{"compound": "GeSb4Te4", "space_group": "#164", "method": "r²SCAN+D4", "ΔHf [eV/atom]": -0.07}
{"compound": "W7Sc", "space_group": "#123", "method": "r²SCAN", "ΔHf [eV/atom]": 0.11}
{"compound": "Ga3CrTe6", "space_group": "P-1", "method": "r²SCAN+rVV10", "magnetic moment [μB per atom]": 0.00}
{"compound": "K4LiSn2N3", "space_group": "P212121", "method": "r²SCAN", "average volume per atom [Å³/atom]": 27.6}
{"compound": "CuNiV2", "space_group": "#11", "method": "r²SCAN", "maximum atomic magnetic moment μ_max [μ_B]": 1.09, "μ_0M_s [T]": 0.03, "magnitude of the spin polarization at the Fermi level [%]": 6}
{"compound": "CaSrGe2O6(210) surface", "space_group": "#31", "method": "r²SCAN", "IP [eV]": 6.74}
{"compound": "LaCu5Si", "space_group": "C2/m", "method": "r²SCAN", "average volume per atom [Å³/atom]": 15.5}
{"compound": "Si2O3NH", "space_group": "#122", "method": "r²SCAN+rVV10", "ΔHf [eV/atom]": -2.21}
{"compound": "BiCdNa", "space_group": "#62", "method": "r²SCAN+rVV10", "average volume per atom [Å³/atom]": 28.1}
{"compound": "Rh5NiMg2Si2(311) surface", "space_group": "#127", "method": "GGA-PBEsol", "surface formation energy [J/m^2]": 1.84}
{"compound": "Mn4MgGe3", "space_group": "#162", "method": "r²SCAN", "density [g/cm3]": 6.02, "formation energy with respect to competing phases [meV atom⁻¹]": 117, "cohesion energy [eV/atom]": 3.39, "total DOS at the Fermi energy [per eV per atom]": 0.37}
{"compound": "Cu3Na3O4", "space_group": "#12", "method": "r²SCAN+U", "theoretical smallest direct band-gap energy Eg,dir [eV]": 1.76}
{"compound": "Sn2SiO4", "space_group": "#148", "method": "r²SCAN+rVV10", "theoretical smallest direct band-gap energy Eg,dir [eV]": 2.80}
{"compound": "Sr3Nb2CS4", "space_group": "Pm", "method": "r²SCAN", "magnetic moment [μB per atom]": 0.00}
{"compound": "RuInO3", "space_group": "#182", "method": "r²SCAN", "ΔHf [eV/atom]": -1.27}
{"compound": "SnAlNi3", "space_group": "#10", "method": "r²SCAN", "magnetic moment [μB per atom]": 0.00}
{"compound": "pyrite-type SiN2", "method": "r²SCAN+rVV10", "ΔHf [eV/atom]": -0.72}
{"compound": "NaK2P", "space_group": "#194", "method": "r²SCAN", "density [g/cm3]": 1.82, "formation energy with respect to competing phases [meV atom⁻¹]": -21, "cohesion energy [eV/atom]": 1.96}
{"compound": "LiNbO3-type zinc metagermanate", "space_group": "#161", "method": "r²SCAN", "density [g/cm3]": 6.52, "cohesion energy [eV/atom]": 4.47}
{"compound": "FeLa2S4", "space_group": "#2", "method": "r²SCAN+rVV10", "maximum atomic magnetic moment μ_max [μ_B]": 3.17, "μ_0M_s [T]": 0.00, "ferromagnetic stabilization energy relative to the lowest competing magnetic order [meV per magnetic atom]": -25}
{"compound": "YMgRu3Zn", "space_group": "R3m", "method": "r²SCAN", "bulk modulus [GPa]": 141}
{"compound": "VNiPt2", "space_group": "I4/mmm", "method": "r²SCAN", "shear elastic modulus [GPa]": 125, "E [GPa]": 319}
{"compound": "Mo2InO6", "space_group": "#12", "method": "r²SCAN", "density [g/cm3]": 6.34, "cohesion energy [eV/atom]": 5.44, "total DOS at the Fermi energy [per eV per atom]": 0.244}
{"compound": "ZrHfNi2S6", "space_group": "#43", "method": "r²SCAN+rVV10", "density [g/cm3]": 5.07, "formation energy with respect to competing phases [meV atom⁻¹]": 84, "cohesion energy [eV/atom]": 5.29}
{"compound": "Zr2PbBaO6", "space_group": "#26", "method": "r²SCAN", "ΔHf [eV/atom]": -3.15}
{"compound": "BiRuO3(OH)2", "space_group": "Cc", "method": "r²SCAN", "maximum atomic magnetic moment μ_max [μ_B]": 1.30, "μ_0M_s [T]": 0.00, "ferromagnetic stabilization energy relative to the lowest competing magnetic order [meV per magnetic atom]": -144.7}
{"compound": "In3Ir12WB2", "space_group": "#115", "method": "r²SCAN", "shear elastic modulus [GPa]": 135, "E [GPa]": 350}
{"compound": "Fe6SiB(11-1) surface", "space_group": "#11", "method": "r²SCAN", "workfunction [eV]": 4.12}
{"compound": "Ni2ScB", "space_group": "#180", "method": "r²SCAN", "density [g/cm3]": 5.97, "formation energy with respect to competing phases [meV atom⁻¹]": 33, "cohesion energy [eV/atom]": 5.43, "total DOS at the Fermi energy [per eV per atom]": 0.19}
{"compound": "Li2HgTe2", "space_group": "I-42d", "method": "r²SCAN+rVV10", "average volume per atom [Å³/atom]": 26.9}
{"compound": "LiZn2ScS4", "space_group": "R3m", "method": "r²SCAN", "average volume per atom [Å³/atom]": 19.8}
{"compound": "CdLiNaSiSe4", "space_group": "#7", "method": "r²SCAN+rVV10", "density [g/cm3]": 3.95, "formation energy with respect to competing phases [meV atom⁻¹]": 9, "cohesion energy [eV/atom]": 3.40}